| crystal | space group | case | functional | remark | result | measured |
|---|---|---|---|---|---|---|
| Fe3V2Sn3 | Ibam | - | DFT (PBE) | - | max. atomic spin moment ms 2.350 μ_B | - |
| Cl₅Re₂Se₄ | P1 | - | HSE06@PBE | - | max. atomic spin moment ms 0.752 μ_B | - |
| nickel bromide NiBr₃ | R3̄ | - | rev-vdW-DF2 | - | max. atomic spin moment ms 0.653 μ_B | - |
| MoS₃TeV | P3m1 | (0001) biaxial strain, ε = -1.2% | DFT-LDA | - | max. atomic spin moment ms 0.000 μ_B | - |
| MnO₃Sb | R3m | (0001) biaxial strain, ε = -2% | RPBE | - | max. atomic spin moment ms 3.682 μ_B | - |
| CrI₆K₂O₁₈ | P1̄ | - | r2SCAN meta-GGA | - | max. atomic spin moment ms 2.080 μ_B | - |
| CFTS | Fmm2 | - | DFT (PBEsol) | - | max. atomic spin moment ms 2.980 μ_B | - |
| copper rhenium bromide Cu₂ReBr₆ | - | free-standing 2D crystal | DFT (PBE) | - | max. atomic spin moment ms 2.195 μ_B | - |
| sodium lanthanum cobalt oxide NaLaCo₆O₈ | Pm3̄ | - | r2SCAN meta-GGA | - | max. atomic spin moment ms 2.550 μ_B | - |
| CoLiO₆Si₂ | Cc | - | r2SCAN meta-GGA | - | max. atomic spin moment ms 3.030 μ_B | - |
| Cr4S3Se3 | R3 | +1.6% uniaxial strain along [0001] | LAK | - | max. atomic spin moment ms 2.983 μ_B | - |
| HgNi2As2O8 | Fddd | - | r2SCAN meta-GGA | - | max. atomic spin moment ms 1.690 μ_B | - |
| tantalum vanadium oxide TaVO₄ | P4̄2₁m | ferromagnetic (100) sheets with alternating magnetization | DFT (PBEsol) | - | max. atomic spin moment ms 1.509 μ_B; energy difference E − EFM (reference initialized as FM) 171.3 meV per V atom | - |
| manganese cobalt zinc antimonide Mn₃Co₆Zn₂Sb | P3̄m1 | - | DFT (PBEsol) | - | max. atomic spin moment ms 2.845 μ_B | - |
| Mn₂PS₆Sb | - | free-standing 2D crystal, same cell size and shape as Mn₂PAsS₆ | DFT (PBE) | - | max. atomic spin moment ms 2.050 μ_B | - |
| sigma-nickel(II) pyrophosphate | - | - | DFT (PBE) | not the ground state | max. atomic spin moment ms 1.658 μ_B | - |
| calcium nickel fluoride CaNiF₅ | C2/c | - | r2SCAN meta-GGA | - | max. atomic spin moment ms 2.200 μ_B | - |
| vanadium tin oxide VSnO₄ | Pnc2 | - | revPBE | - | max. atomic spin moment ms 0.992 μ_B | - |
| strontium ruthenium iridium oxide Sr₄RuIrO₈ | C2/m | ε_biax = -3% in the (010) plane, all other strains zero | DFT (PBEsol) | doubtful | max. atomic spin moment ms 0.104 μ_B; energy relative to the unstrained structure 28.40 meV atom⁻¹ | - |
| cadmium cobalt oxide CdCoO₂ | Pmc2₁ | ferromagnetic (001) sheets with alternating magnetization | DFT (PBE) | - | max. atomic spin moment ms 2.432 μ_B | - |
| BiCl₂PrSe₂ | P4mm | same cell size and shape as PrBiTe₂Cl₂ | PBE+D3(BJ) | - | max. atomic spin moment ms 1.928 μ_B | - |
| cubic perovskite KNiF3 | Pm-3m | - | HSEsol | - | max. atomic spin moment ms 1.762 μ_B | ordered moment = 2.2 μB (cubic, for Ni, 4.2 K) |
| magnesium vanadium chromium oxide MgVCrO₄ | Imma | - | DFT (PBEsol) | - | max. atomic spin moment ms 2.644 μ_B | - |
| LaSc2RuO6 | R3 | +6.75% shear strain between [0001] and [1-100] | r2SCAN meta-GGA | - | max. atomic spin moment ms 0.619 μ_B | - |